First-principles data

HSE06 + SOC run on WMo2Te6 (P3m1) finished: undoped thermopower at 600 K with ∇T along c = -969 uV/K, undoped thermopower at 900 K with ∇T along c = -746 uV/K